First-principles data

Task: estimate the r2SCAN+rVV10 result for hexafluorobutadiene adsorbed on Si(110), with one H on each top Si atom (associative (non-dissociative) adsorption at 0.80 nm⁻²) (remark: not checked against measurements).
Answer: adsorption energy (negative if bound) -0.33 eV

Task: estimate the PBE0-D3(BJ)/SMD//B3LYP-D4 with no outer waters result for the aqueous half-reaction [Ti(OH)4(H2O)2] + H⁺ + e⁻ ⇌ [Ti(OH)3(H2O)3] (remark: the same calculation in ωB97M-V/SMD missed its lab check; the method's mean absolute error on like measurements is 0.38 V).
Answer: standard potential E° vs. SHE -0.50 V

Q: What does harmonic transition-state theory on r2SCAN+rVV10//rev-vdW-DF2 give for the reaction SiH3F(a) → SiH2F(a) + H(a) on PtSi(011), Si termination, b < a < c axis convention (remark: the same calculation in rev-vdW-DF2 missed its lab check on barriers)?
A: The lg(k_fwd/s⁻¹) at 200 °C is 9.0, the lg(k_fwd/s⁻¹) at 300 °C is 9.5, the lg(k_fwd/s⁻¹) at 400 °C is 9.8, the log10 of the site-normalized backward rate constant in s⁻¹ at unit coverages, 300 °C is -3.1 and the log10 of the reactive sticking coefficient at 300 °C is -3.0.

Task: estimate the r2SCAN+rVV10 result for wz-ZnS with a cation-site Ca concentration of 16.7% (zero external stress, random alloy modelled by one Zn40Ca8S48 SQS, no domain walls).
Answer: clamped-ion elastic modulus C33 157 GPa

Task: estimate the ωB97X-D3(BJ) result for gaseous TiCl3(OPh)⁺ (doublet, cation of: trichloro(phenoxo)titanium).
Answer: shortest Ti–Cl bond length (central atom to ligand) 2.131 Å, maximum centre-to-ligand Ti–Cl distance 2.142 Å, Ti-O internuclear distance 1.874 Å, smallest ∠(Cl–Ti–Cl) 111 degrees, widest angle at titanium between two Ti–Cl bonds 112 degrees and smallest angle between Ti–Cl and Ti–O bonds at the same Ti atom 107 degrees

Q: What does r2SCAN on r2SCAN+rVV10 geometries give for a C atom (bonded to O and S) of gaseous carbonyl sulfide (COS) (isolated molecular species)?
A: The ground-state Bader charge of C is 0.59 e and the Bader charge on C in the core-hole state, including the charge of the hole is 0.00 e.

Q: What does PBEsol on rescaled r2SCAN geometries give for the fluorine interstitial in TaN in P-6m2 (lowest-energy site, F coordinated by 3 Ta and 6 N, relative to gas-phase F2) (remark: not checked against measurements)?
A: The solution energy without ZPE correction is 1.27 eV and the dissolution energy with r2SCAN zero-point correction is 1.36 eV.

Q: What does harmonic transition-state theory on r2SCAN+rVV10//rev-vdW-DF2 give for the CH3N(C)CH3* + O* → CH3N(C)CH2* + OH* step on the (0001) surface of Ru (remark: the same calculation in rev-vdW-DF2 missed its lab check on barriers)?
A: The log10 k_fwd (s⁻¹ per site, unit coverages) at 200 °C is -5.8, the log10 k_fwd (s⁻¹ per site, unit coverages) at 300 °C is -2.4, the log10 k_fwd (s⁻¹ per site, unit coverages) at 400 °C is -0.1 and the log10 of the site-normalized backward rate constant in s⁻¹ at unit coverages, 300 °C is 4.0.

Q: What does r2SCAN with a full core hole give for an O atom (neighbours Zn at 1.98 Å (which has 5 O), In at 2.04 Å (5 O), In at 2.14 Å (5 O)) in InGaZnO4 in the amorphous phase (melt-quench model no. 1, without defects, 1 eV smearing, energy calibration from the experimental ZnO peak position) (remark: not checked against measurements; a learned potential made the glass)?
A: The O K-edge absorption intensity at the top of peak 1 of 2 (as a cross section) is 0.63 Mb and the maximum cross-section σ_max of O K-edge absorption peak 2 of 2 is 1.04 Mb.

Task: estimate the r2SCAN result for an O vacancy with added Cl near the interface of amorphous SiO2 on amorphous InGaZnO4 (0.8 Å into the amorphous InGaZnO4 from interface 1) (remark: one site in one model; a lower structure may be missing; not checked against measurements).
Answer: chlorine binding energy (positive when bound, relative to the free atom) for a charge-conserving reaction at q = +2 1.58 eV, binding energy of Cl relative to a free Cl atom (positive if bound), Fermi level at the VBM of amorphous InGaZnO4 1.85 eV, Cl binding energy with EF at midgap of a-InGaZnO4 (free-atom reference, positive = bound) 2.61 eV and binding energy Eb referenced to an isolated Cl atom, positive for a bound state, for the Fermi level at the conduction band minimum of amorphous InGaZnO4 3.36 eV

Task: estimate the ωB97M-V//r2SCAN+rVV10 result for the reaction [C2H3O2]* + HfCp2Me2 → Me* + [C2H3O2]Hf(C5H5)2Me (HfCp2Me2 = bis(cyclopentadienyl)dimethylhafnium) at a full inhibitor layer of acetic acid (bound by AcOH + OH* → C2H3O2* + H2O; 3.4 per nm²) on amorphous SiO2 with 4.1 OH/nm² (slab cell with a surface area of 1.45 nm²) (remark: not checked against measurements; one patch of a glass that a learned potential made; the separated products may be too high; the slab has a lower form).
Answer: reaction energy including product desorption, relative to the separated reactants -0.83 eV

Task: estimate the r2SCAN+rVV10 result for the reaction HfCp(NMe2)3 → Hf(C5H5)(NMe2)2* + NMe2* (HfCp(NMe2)3 = (cyclopentadienyl)tris(dimethylamido)hafnium) at a full inhibitor layer of ethanol (bound by EtOH → C2H5O* + ½ H2; 4.7 per nm²), less one molecule per cell, on bare Cu(111) slab (slab cell with a surface area of 1.48 nm²) (remark: not checked against measurements; a product has no bond to the surface, and might desorb; includes a rearrangement of the surface; the inhibitors move aside, over an unknown barrier).
Answer: ΔE, separated reactants → adsorbed products -0.94 eV

Task: estimate the HSE06 result for B on Ga's site in wurtzite GaN in P63mc (net spin 1 μB at charge +1 and 0 μB at charge 0).
Answer: (0/+) defect level above the top of the valence band 0.06 eV and (0/+) defect level below the bottom of the conduction band 3.15 eV

Task: estimate the HSE06 result for magnesium-doped wurtzite ZnO (25% of cation sites) with dopants filling consecutive basal planes in turn (single-domain configuration, supercell of Zn36Mg12O48, σij = 0 for all components) (remark: not checked against measurements).
Answer: elastic stiffness C11 211 GPa, elastic stiffness C12 116 GPa, elastic stiffness C13 101 GPa, elastic stiffness C33 203 GPa and elastic stiffness C44 46 GPa

Q: What does r2SCAN give for Ti on Si's site next to interstitial H in β-Si3N4 in P63/m (charge -2, Cs symmetry, local vibrational mode: the 4th highest of 7, mostly of atoms other than the defect's H)?
A: The KE(N)/KE(mode) for N at 2.14 Å from defect H (higher ratio of 2 such atoms) is 0.38, the fractional contribution to the mode's kinetic energy from the smaller contributor of 2 nitrogen atoms 2.14 Å from the defect's hydrogen is 0.36, the fractional contribution of a nearby silicon atom to the kinetic energy of the mode (greater of 2 such contributions) is 0.06, the squared amplitude of the normalized mass-weighted eigenvector on a nearby Si atom (smaller value of 2 such atoms) is 0.06, the squared amplitude of the normalized mass-weighted eigenvector on a Si atom 1.74 Å from the defect H is 0.03 and the squared amplitude of the normalized mass-weighted eigenvector on a Si atom 1.75 Å from the defect H is 0.03.

Task: estimate the RPBE//r2SCAN+rVV10 result for the ligand transfer F* + SiCl2(CH3)2 → Cl* + SiFCl(CH3)2, which hands Cl to a top Al atom (originally bonded to 2 O and 2 F) on amorphous Al2O3 with 7.2 F per nm² (1.11 nm² cell) (remark: r2SCAN+rVV10 missed its lab check on barriers; one patch of a glass that a learned potential made; the barrier may be largely the molecule's release from another site; the surface is metastable, as it has a lower form).
Answer: barrier height measured from the adsorbed state 0.93 eV, saddle-point energy relative to the separated reactants 0.85 eV and reverse barrier from the adsorbed products 0.84 eV